DFT results

crystal & symmetry & system & method & remark & result \\
\hline
SrGa2 & P6/mmm & interstitial H & r2SCAN & - & single-atom hydrogen binding energy in the host 0.13 eV; relaxation volume of one H interstitial -0.6 Å³; change in the cell's net magnetic moment due to a single hydrogen interstitial 0.00 μB \\
Ta3W & Immm & interstitial H & r2SCAN & - & single-atom hydrogen binding energy in the host 0.27 eV; relaxation volume of one H interstitial 2.5 Å³; change in the cell's net magnetic moment due to a single hydrogen interstitial 0.00 μB \\
LaMg₂ & P6₃/mmc & interstitial hydrogen atom (Hᵢ) & r2SCAN & in a cell of 12 atoms & single-atom hydrogen binding energy in the host 0.56 eV; relaxation volume of one H interstitial 3.2 Å³ \\
PrCu₄Ga₈ & I4/mmm & interstitial hydrogen atom (Hᵢ) & r2SCAN & 4f moments left out & single-atom hydrogen binding energy in the host -0.92 eV; relaxation volume of one H interstitial 7.5 Å³; change in the cell's net magnetic moment due to a single hydrogen interstitial 0.00 μB \\
Hf₃Zr₆O & Cmc2₁ & interstitial hydrogen atom (Hᵢ) & r2SCAN & - & single-atom hydrogen binding energy in the host 0.61 eV; relaxation volume of one H interstitial 3.0 Å³; change in the cell's net magnetic moment due to a single hydrogen interstitial 0.00 μB \\
TbNiZn & P-62m & interstitial H & r2SCAN & 4f moments left out & single-atom hydrogen binding energy in the host 0.54 eV; relaxation volume of one H interstitial 3.4 Å³; change in the cell's net magnetic moment due to a single hydrogen interstitial 0.00 μB \\
Cr₅N₆ & P6₃/mcm & interstitial hydrogen atom (Hᵢ) & r2SCAN & - & single-atom hydrogen binding energy in the host -0.30 eV; relaxation volume of one H interstitial 4.1 Å³; change in the cell's net magnetic moment due to a single hydrogen interstitial 1 μB \\
Pr2Pd21P6 & Fm-3m & interstitial H & r2SCAN & 4f moments left out & single-atom hydrogen binding energy in the host -0.43 eV; relaxation volume of one H interstitial 4.3 Å³; change in the cell's net magnetic moment due to a single hydrogen interstitial 0.00 μB \\